Calculated properties

We ran r2SCAN+rVV10 on polar orthorhombic (Pca21) ZrO2 with Ga on 6.25% of the cation sites and compensating vacancies on 1.56% of the O sites ((001) film at +2% biaxial strain, one quasi-random Zr30Ga2O63 cell, single domain, axis 1 the long one and 3 along the polarization as counted from fluorite) (remark: not checked against measurements) and found that its elastic constant C11 is 232 GPa, its elastic constant C22 is 349 GPa, its elastic constant C33 is 355 GPa, its elastic constant C23 is 117 GPa, its elastic constant C13 is 78 GPa and its elastic constant C12 is 70 GPa.